Simulation summary

amorphous gallium zinc oxide with an atomic Ga:Zn ratio of 1:2, O atom (bonded to 1 Ga and 3 Zn; 3.16 Å from the defect) at an O vacancy with one H 2.8 Å away (charge -1; as H on metal; the missing O was bonded to 3 Ga; the metals nearest to the vacant site are Ga at 1.5 Å, Ga at 1.6 Å, Ga at 2.5 Å, Zn at 3.3 Å and Zn at 3.7 Å); LAK on r2SCAN geometries (remark: such values missed their lab check; a learned potential made the glass; metals trap two of the electrons, and in HSE06 such forms are almost never as stable as charge +1); oxygen-17 quadrupolar coupling C_Q: -1.65 MHz
amorphous indium zinc oxide with an atomic In:Zn ratio of 5:1, O atom (bonded to 4 In; 3.51 Å from the defect) at interstitial H (charge -1; as a hydroxyl; nearest metals In at 2.6 Å, In at 2.7 Å, In at 2.7 Å, In at 3.0 Å and In at 3.1 Å); LAK on r2SCAN geometries (remark: such values missed their lab check; a learned potential made the glass; it may ionize in a larger cell; metals trap two of the electrons, and in HSE06 such forms are almost never as stable as charge +1; includes a lasting rearrangement of the glass); oxygen-17 quadrupolar coupling C_Q: -2.29 MHz
amorphous indium zinc oxide with an atomic In:Zn ratio of 2:1, O atom (bonded to 3 In and 1 Zn; 2.88 Å from the defect) at an O vacancy (charge 0; the missing O was bonded to 3 In; nearest metals In at 1.6 Å, In at 2.0 Å, In at 2.4 Å, Zn at 3.1 Å and In at 3.5 Å); HSE06 on r2SCAN geometries (remark: such values missed their lab check; a learned potential made the glass); oxygen-17 quadrupolar coupling C_Q: -2.46 MHz
amorphous Ga-Zn oxide (Ga:Zn = 1:5), O atom (bonded to 1 Ga and 3 Zn at 1.84 to 2.04 Å), defect-free, quenched sample 5; HSE06 on r2SCAN geometries (remark: such values missed their lab check; a learned potential made the glass); oxygen-17 quadrupolar coupling C_Q: 3.19 MHz
amorphous indium zinc oxide with an atomic In:Zn ratio of 1:2, O atom (bonded to 1 In and 3 Zn; 3.15 Å from the defect) at an O vacancy (charge 0; the missing O was bonded to 4 Zn; nearest metals Zn at 1.6 Å, Zn at 1.7 Å, Zn at 1.8 Å, Zn at 2.4 Å and Zn at 3.4 Å); HSE06 on r2SCAN geometries (remark: such values missed their lab check; a learned potential made the glass; the sign means little, as η is near 1); oxygen-17 quadrupolar coupling C_Q: -1.54 MHz
amorphous In-Ga-Zn oxide (In:Ga:Zn = 5:1:3), O atom (bonded to 2 In and 1 Ga; 3.46 Å from the defect) at an O vacancy with one H 2.4 Å away (charge -1; as H on metal; the missing O was bonded to 2 In, 1 Ga and 1 Zn; the metals nearest to the vacant site are In at 1.5 Å, In at 1.8 Å, Zn at 2.6 Å, Ga at 2.9 Å and Zn at 3.7 Å); HSE06 on r2SCAN geometries (remark: such values missed their lab check; a learned potential made the glass; it may ionize in a larger cell; metals trap two of the electrons, and in HSE06 such forms are almost never as stable as charge +1); oxygen-17 quadrupolar coupling C_Q: 5.76 MHz
amorphous multicomponent oxide with In, Ga and Zn cations in a mole ratio of 2:1:2, O atom (bonded to 1 In, 1 Ga and 1 Zn at 1.85 to 2.06 Å), defect-free, quenched sample 5; DFT (r2SCAN) (remark: such values missed their lab check; a learned potential made the glass); oxygen-17 quadrupolar coupling C_Q: 3.95 MHz; EFG asymmetry parameter η: 0.58
amorphous indium gallium oxide with an atomic In:Ga ratio of 1:5, O atom (bonded to 2 In and 1 Ga; to 1 In and 2 Ga without the defect; 2.80 Å from the defect) at an O vacancy holding one H (charge +1; as H on metal; the missing O was bonded to 1 In and 2 Ga; nearest metals Ga at 1.6 Å, In at 2.3 Å, Ga at 2.7 Å, Ga at 2.9 Å and Ga at 3.2 Å); DFT (r2SCAN) (remark: such values missed their lab check; a learned potential made the glass; includes a lasting rearrangement of the glass); oxygen-17 quadrupolar coupling C_Q: 4.67 MHz; EFG asymmetry parameter η: 0.24
amorphous multicomponent oxide with In, Ga and Zn cations in a mole ratio of 2:1:3, O atom (bonded to 1 Ga and 3 Zn at 1.86 to 2.16 Å), defect-free, quenched sample 6; DFT (r2SCAN) (remark: such values missed their lab check; a learned potential made the glass; the sign means little, as η is near 1); oxygen-17 quadrupolar coupling C_Q: 3.54 MHz; EFG asymmetry parameter η: 0.99
amorphous multicomponent oxide with In, Ga and Zn cations in a mole ratio of 2:3:1, O atom (bonded to 1 In and 2 Ga; 3.21 Å from the defect) at an O vacancy (charge 0; the missing O was bonded to 1 In and 2 Ga; nearest metals In at 1.3 Å, Ga at 1.8 Å, Ga at 2.4 Å, In at 3.3 Å and Zn at 3.5 Å); HSE06 on r2SCAN geometries (remark: such values missed their lab check; a learned potential made the glass); oxygen-17 quadrupolar coupling C_Q: 4.74 MHz
amorphous In-Ga-Zn oxide (In:Ga:Zn = 3:2:1), O atom (bonded to 1 In and 3 Zn; 3.23 Å from the defect) at an O vacancy with one H 6.8 Å away (charge +1; as H on metal; the missing O was bonded to 2 In, 1 Ga and 1 Zn; the metals nearest to the vacant site are Zn at 1.9 Å, In at 1.9 Å, Ga at 2.3 Å, In at 2.5 Å and In at 3.4 Å); HSE06 on r2SCAN geometries (remark: such values missed their lab check; a learned potential made the glass; includes a lasting rearrangement of the glass); oxygen-17 quadrupolar coupling C_Q: -2.88 MHz
amorphous indium zinc oxide with an atomic In:Zn ratio of 1:5, O atom (bonded to 4 Zn; 3.55 Å from the defect) at an O vacancy (charge +2; the missing O was bonded to 1 In and 3 Zn; nearest metals Zn at 2.4 Å, Zn at 2.5 Å, Zn at 2.7 Å, Zn at 3.1 Å and In at 3.1 Å); HSE06 on r2SCAN geometries (remark: such values missed their lab check; a learned potential made the glass; includes a lasting rearrangement of the glass); oxygen-17 quadrupolar coupling C_Q: 1.71 MHz
amorphous indium gallium oxide with an atomic In:Ga ratio of 3:1, O atom (bonded to 2 In and 1 Ga; 2.36 Å from the defect) at an O vacancy (charge +2; the missing O was bonded to 3 In and 1 Ga; nearest metals In at 2.1 Å, Ga at 2.4 Å, In at 2.5 Å, In at 2.7 Å and Ga at 3.3 Å); LAK on r2SCAN geometries (remark: such values missed their lab check; a learned potential made the glass); oxygen-17 quadrupolar coupling C_Q: 4.64 MHz
amorphous gallium zinc oxide with an atomic Ga:Zn ratio of 2:1, O atom (bonded to 2 Ga and 1 Zn; 2.60 Å from the defect) at an O vacancy (charge 0; the missing O was bonded to 2 Ga and 1 Zn; nearest metals Ga at 1.2 Å, Ga at 1.5 Å, Zn at 2.7 Å, Ga at 3.5 Å and Zn at 3.6 Å); HSE06 on r2SCAN geometries (remark: such values missed their lab check; a learned potential made the glass; includes a lasting rearrangement of the glass); oxygen-17 quadrupolar coupling C_Q: 5.44 MHz
amorphous indium zinc oxide with an atomic In:Zn ratio of 1:1, O atom (bonded to 1 In and 3 Zn; 2.94 Å from the defect) at an O vacancy holding one H (charge +1; as H on metal; the missing O was bonded to 3 In; nearest metals In at 1.9 Å, In at 2.3 Å, In at 2.6 Å, Zn at 3.3 Å and Zn at 3.3 Å); LAK on r2SCAN geometries (remark: such values missed their lab check; a learned potential made the glass; includes a lasting rearrangement of the glass); oxygen-17 quadrupolar coupling C_Q: 1.89 MHz
amorphous multicomponent oxide with In, Ga and Zn cations in a mole ratio of 1:4:1, O atom (bonded to 1 In and 2 Ga; 3.44 Å from the defect) at interstitial H (charge -1; as a hydroxyl; nearest metals Ga at 2.4 Å, In at 2.7 Å, Ga at 3.0 Å, Ga at 3.3 Å and Ga at 3.4 Å); DFT (r2SCAN) (remark: such values missed their lab check; a learned potential made the glass; metals trap two of the electrons, and in HSE06 such forms are almost never as stable as charge +1; includes a lasting rearrangement of the glass); oxygen-17 quadrupolar coupling C_Q: 6.67 MHz; EFG asymmetry parameter η: 0.12
amorphous multicomponent oxide with In, Ga and Zn cations in a mole ratio of 4:1:1, O atom (bonded to 2 In and 1 Ga at 1.84 to 2.16 Å), defect-free, quenched sample 5; DFT (r2SCAN) (remark: such values missed their lab check; a learned potential made the glass); oxygen-17 quadrupolar coupling C_Q: 3.79 MHz; EFG asymmetry parameter η: 0.52
amorphous indium gallium oxide with an atomic In:Ga ratio of 1:2, O atom (bonded to 1 In and 2 Ga; 2.55 Å from the defect) at an O vacancy holding one H (charge -1; as H on metal; the missing O was bonded to 3 Ga; nearest metals Ga at 1.6 Å, Ga at 2.1 Å, Ga at 2.9 Å, In at 3.1 Å and In at 3.4 Å); HSE06 on r2SCAN geometries (remark: such values missed their lab check; a learned potential made the glass; metals trap two of the electrons, and in HSE06 such forms are almost never as stable as charge +1; includes a lasting rearrangement of the glass); oxygen-17 quadrupolar coupling C_Q: 5.78 MHz
non-crystalline Ga2O3, O atom (bonded to 3 Ga at 1.81 to 1.99 Å), defect-free, quenched sample 7; HSE06 on r2SCAN geometries (remark: such values missed their lab check; a learned potential made the glass); oxygen-17 quadrupolar coupling C_Q: 4.81 MHz
amorphous indium gallium oxide with an atomic In:Ga ratio of 1:1, O atom (bonded to 2 In and 1 Ga; 2.66 Å from the defect) at an O vacancy (charge 0; the missing O was bonded to 1 In and 2 Ga; nearest metals Ga at 1.5 Å, Ga at 1.7 Å, In at 2.3 Å, In at 3.5 Å and In at 3.6 Å); HSE06 on r2SCAN geometries (remark: such values missed their lab check; a learned potential made the glass); oxygen-17 quadrupolar coupling C_Q: 6.26 MHz
amorphous multicomponent oxide with In, Ga and Zn cations in a mole ratio of 10:1:1, O atom (bonded to 3 In; 2.11 Å from the defect) at an O vacancy (charge +2; the missing O was bonded to 2 In and 1 Zn; nearest metals Zn at 1.7 Å, In at 2.5 Å, In at 2.6 Å, In at 3.4 Å and In at 3.5 Å); HSE06 on r2SCAN geometries (remark: such values missed their lab check; a learned potential made the glass); oxygen-17 quadrupolar coupling C_Q: -3.43 MHz
amorphous In-Ga-Zn oxide (In:Ga:Zn = 2:1:1), O atom (bonded to 3 In; 2.47 Å from the defect) at an O vacancy holding two H (charge 0; as two H on metals; the missing O was bonded to 1 In, 2 Ga and 1 Zn; nearest metals Ga at 1.7 Å, Zn at 1.8 Å, In at 2.2 Å, Ga at 3.1 Å and In at 3.7 Å); LAK on r2SCAN geometries (remark: such values missed their lab check; a learned potential made the glass); oxygen-17 quadrupolar coupling C_Q: 5.20 MHz
amorphous gallium zinc oxide with an atomic Ga:Zn ratio of 5:1, O atom (bonded to 3 Ga at 1.89 to 1.94 Å), defect-free, quenched sample 7; HSE06 on r2SCAN geometries (remark: such values missed their lab check; a learned potential made the glass); oxygen-17 quadrupolar coupling C_Q: 7.09 MHz
amorphous gallium zinc oxide with an atomic Ga:Zn ratio of 1:1, O atom (bonded to 2 Ga and 1 Zn; 2.90 Å from the defect) at an O vacancy holding one H (charge +1; as H on metal; the missing O was bonded to 2 Ga and 1 Zn; nearest metals Zn at 1.9 Å, Ga at 2.0 Å, Ga at 3.1 Å, Zn at 3.3 Å and Zn at 3.5 Å); HSE06 on r2SCAN geometries (remark: such values missed their lab check; a learned potential made the glass); oxygen-17 quadrupolar coupling C_Q: 5.49 MHz
amorphous In-Ga oxide (In:Ga = 2:1), O atom (bonded to 4 In; 2.91 Å from the defect) at interstitial H (charge -1; as H on metal; nearest metals In at 1.8 Å, In at 2.3 Å, Ga at 2.5 Å, In at 3.2 Å and Ga at 3.5 Å); DFT (r2SCAN) (remark: such values missed their lab check; a learned potential made the glass; usually not the lowest form at this charge); oxygen-17 quadrupolar coupling C_Q: -1.25 MHz; EFG asymmetry parameter η: 0.41
amorphous In-Ga-Zn oxide (In:Ga:Zn = 1:2:1), O atom (bonded to 2 In and 1 Ga; to 1 In, 1 Ga and 1 Zn without the defect; 2.54 Å from the defect) at interstitial H (charge -1; as H on metal; nearest metals Ga at 1.6 Å, In at 2.1 Å, Zn at 2.9 Å, Zn at 3.4 Å and Zn at 3.4 Å); LAK on r2SCAN geometries (remark: such values missed their lab check; a learned potential made the glass; usually not the lowest form at this charge; includes a lasting rearrangement of the glass); oxygen-17 quadrupolar coupling C_Q: 5.10 MHz
non-crystalline In2O3, O atom (bonded to 4 In; 2.85 Å from the defect) at interstitial H (charge -1; as a hydroxyl; nearest metals In at 2.4 Å, In at 2.5 Å, In at 2.7 Å, In at 2.9 Å and In at 2.9 Å); LAK on r2SCAN geometries (remark: such values missed their lab check; a learned potential made the glass; it may ionize in a larger cell; metals trap two of the electrons, and in HSE06 such forms are almost never as stable as charge +1; includes a lasting rearrangement of the glass); oxygen-17 quadrupolar coupling C_Q: 2.23 MHz
amorphous In-Ga-Zn oxide (In:Ga:Zn = 1:3:6), O atom (bonded to 2 Ga and 2 Zn; 2.86 Å from the defect) at interstitial H (charge -1; as a hydroxyl; nearest metals Zn at 2.3 Å, Zn at 2.5 Å, Ga at 2.6 Å, Ga at 2.6 Å and Zn at 2.7 Å); LAK on r2SCAN geometries (remark: such values missed their lab check; a learned potential made the glass; it may ionize in a larger cell; metals trap two of the electrons, and in HSE06 such forms are almost never as stable as charge +1); oxygen-17 quadrupolar coupling C_Q: -3.13 MHz
amorphous multicomponent oxide with In, Ga and Zn cations in a mole ratio of 5:1:6, O atom (bonded to 3 In and 1 Ga; 3.33 Å from the defect) at interstitial H (charge -1; as a hydroxyl; nearest metals Zn at 2.5 Å, Zn at 2.6 Å, Ga at 2.6 Å, Zn at 2.7 Å and Zn at 3.0 Å); HSE06 on r2SCAN geometries (remark: such values missed their lab check; a learned potential made the glass; it may ionize in a larger cell; metals trap two of the electrons, and in HSE06 such forms are almost never as stable as charge +1; includes a lasting rearrangement of the glass; the sign means little, as η is near 1); oxygen-17 quadrupolar coupling C_Q: 3.27 MHz
non-crystalline InGaZnO4, O atom (bonded to 2 In and 1 Ga; 3.38 Å from the defect) at an O vacancy with one H 2.2 Å away (charge -1; as H on metal; the missing O was bonded to 1 In, 1 Ga and 1 Zn; the metals nearest to the vacant site are In at 1.6 Å, Ga at 1.7 Å, Zn at 2.5 Å, Zn at 2.7 Å and Ga at 3.7 Å); LAK on r2SCAN geometries (remark: such values missed their lab check; a learned potential made the glass; metals trap two of the electrons, and in HSE06 such forms are almost never as stable as charge +1); oxygen-17 quadrupolar coupling C_Q: 5.23 MHz
amorphous multicomponent oxide with In, Ga and Zn cations in a mole ratio of 3:1:1, O atom (neighbours In at 2.20 Å (which has 6 O), In at 2.25 Å (6 O), In at 2.34 Å (6 O), In at 2.44 Å (4 O); 3.35 Å from the defect) at an O vacancy holding one H (charge -1; as H on metal; the missing O was bonded to 4 In; nearest metals In at 2.2 Å, In at 2.3 Å, In at 2.5 Å, In at 2.6 Å and Ga at 3.5 Å); HSE06 on r2SCAN geometries (remark: such values missed their lab check; a learned potential made the glass; it may ionize in a larger cell; metals trap two of the electrons, and in HSE06 such forms are almost never as stable as charge +1; the sign means little, as η is near 1); oxygen-17 quadrupolar coupling C_Q: 2.76 MHz; EFG asymmetry parameter η: 0.82